First-principles data

Q: What does TASK give for CoAg3Al4 (No. 21)?
A: The R(589 nm) is 66.04 %, the n at 589 nm is 3.199, the extinction coefficient at 589 nm is 4.477, the n at 193 nm is 0.874 and the extinction coefficient at 193 nm is 2.033.

Q: What does LDA give for the (11-20) surface of Zr4GeC2As (P-6m2) (6.7 Å film)?
A: The vacuum work function is 3.55 eV.

Task: estimate the LDA result for Ni2AgSi (P4/mmm).
Answer: density of states within about 0.2 eV of the Fermi energy 0.393 states/eV per atom and average electron speed at the Fermi level 5.473 10⁵ m/s

Task: estimate the GGA-PBEsol result for Si3C(001) surface (No. 63) (8.3 Å thick film).
Answer: density of states within about 0.2 eV of the Fermi energy 0.438 states/eV per atom

Q: What does MACE-MPA-0+D3(BJ) (machine-learned potential) give for a Hf substitutional on Y (Hf_Y) in La5Y3Sb8 (No. 166) (substituted fraction x = 1/6)?
A: The substitutional energy is 1.55 eV.

Task: estimate the r2SCAN+rVV10+SOC result for Au substituting for Cu (next to 2 Ag, 6 Cu and 4 Pd) in Pd2AgCu5 (I4/mmm) (1 in 20).
Answer: density of states within about 0.4 eV of the Fermi energy 0.324 states/eV per atom

Q: What does PBEsol+DMFT give for CaMnNiP2 (No. 119)?
A: The largest long-lived d-shell local moment in the paramagnetic state is 0.796 Bohr magnetons and the largest instantaneous d-electron local moment is 2.046 Bohr magnetons.

Q: What does HSE06 give for TaIrZn2(110) surface (No. 216) (6.5 Å thick film) (remark: doubtful: it includes the strain energy of another functional's geometry)?
A: The specific surface energy is 1.97 J m⁻².